First-principles data

At the HSEsol level, monoclinic CoPd3In2 (Cm) (with the lattice vectors of CoCu3In2) shows a density of states within about 0.4 eV of the Fermi level of 0.284 states/eV per atom, a spin polarisation near the Fermi level of -3.44 % and a largest spin moment on one atom of 1.901 μB. According to rMS-RPBEl, tetragonal Pt4S (P-42_1c) (pressurized to 2.5 GPa) has a volume of 14.8 Å³/atom. According to OFR2, orthorhombic Ti3TaCo4Al4 (Pmm2) (remark: doubtful: it includes the strain energy of another functional's geometry) has a formation energy of -0.27 eV/atom. At the r²SCAN+rVV10 level, monoclinic CrAsS4 (C2/m) (initialized in the C2 phase) shows a shortest distance from Cr to another atom of 2.392 Å. According to LDA, C16H6Cl2N4 (P21/c) has a hole mass (harmonic mean over directions) of 2.163 m_e. According to PBEsol, tetragonal IrPtNi3Al5 (P4mm) has a volume of 12.6 Å³/atom. According to r2SCAN, monoclinic Hg3SnSe2Br6 (C2/m) has a formation energy of -0.66 eV/atom. According to PBEsol, rhombohedral Cd3Be2Se4Te (R3m) has a volume of 24.6 Å³/atom. According to PET-OMAD-S (machine-learned potential), monoclinic LaInMgTeSe2 (Pm) has a volume of 31.7 Å³/atom. At the PET-MAD-S 1.6 (machine-learned potential) level, tetragonal ordered ZnSn0.5Si0.5As2 (I-42m) shows a formation energy of -0.26 eV/atom. At the mBEEF level, Zn4SiGe3O12 (Cm) shows a calculated band gap of 3.51 eV. At the HSE06 level, rock salt CaO (-1.2% uniaxial strain parallel to [110]) shows a calculated smallest direct gap of 5.699 eV, an energy relative to the unstrained cell of 1.243 meV/atom and a uniaxial stress, positive in tension of -2.416 GPa. In experiments on unstrained CaO (NaCl type, Fm-3m), the smallest direct gap is 6.88 eV (single crystal, 2 K, direct gap at X point). According to HSE06, orthorhombic ordered PbS0.75Te0.25 (Cmmm) (remark: doubtful: it includes the strain energy of another functional's geometry) has a formation energy of -0.49 eV/atom. According to rev-vdW-DF2, monoclinic ordered Zr0.5Ti0.5Se1.5Te0.5 (Cm) (ε_biax = -3% in the (100) plane) has a volume of 23.6 Å³/atom. According to r²SCAN+SOC, monoclinic Pd7Al3 (C2/m) (ε_biax = -1.6% in the (010) plane) has a density of states within about 0.2 eV of the Fermi level of 0.293 states/eV per atom. According to rVV10, monoclinic AsOF (P2_1) has an electron effective mass of 1.14 m_e. At the PBEsol level, monoclinic CuInI4 (C2/m) (pressurized to 2 GPa) shows a calculated band gap of 0.00 eV. At the AM05 level, ZrTa2Al4 (I4/mmm) shows a density of states within about 0.2 eV of the Fermi level of 0.318 states/eV per atom. According to PBEsol, monoclinic RbKCuP (P2_1/m) (remark: doubtful) has a hole mass (harmonic mean over directions) of 2.033 m_e. According to r²SCAN+D3(BJ), trigonal VPt2S2Se4 (P-3m1) (↑↓↑↓ spin stacking of (0001) planes) has a volume of 19.9 Å³/atom. At the rev-vdW-DF2 level, orthorhombic ordered Mg0.5Cd0.5PbO2 (Pmm2) (with the lattice vectors of MgCdSn2O4) (remark: doubtful) shows an electron effective mass of 0.49 m_e. According to SevenNet-l3i5 (machine-learned potential), rhombohedral Li2CaMgI6 (R3) has an elastic constant C44 of 8.92 GPa, a Poisson's ratio (Hill average) of 0.322, a longitudinal speed of sound in a polycrystal of 2.810 km/s, a transverse speed of sound in a polycrystal of 1.440 km/s and an elastic Debye temperature of 148.1 K. At the HSE06 level, monoclinic ordered Mg0.8Hg0.2S0.4Te0.6 (Cm) (with the lattice vectors of Cd4HgS2Te3) shows a calculated band gap of 1.91 eV. According to MACE-MPA-0 (machine-learned potential), NiGa2 (P4/mmm) has a volume of 15.6 Å³/atom.